Crystal, Space group, System, Functional, Remark, Defect concentration at which κ_latt(300 K) is 10% below its defect-free value [cm^-3], Defect concentration at which κ_latt(300 K) is 50% below its defect-free value [cm^-3]
alpha-Ga2O3, "R-3c, no. 167", "interstitial Ni atom (Ni(i)), charge state +2, 2 unpaired electrons, free-carrier scattering neglected, directionally averaged", r2SCAN + T-matrix and Boltzmann transport, this method missed its lab check on dopants that give free carriers; the defect's scattering is probably a little low; leaves out scattering by the defect's spin or reorientation, 4.6e+19, 7.9e+20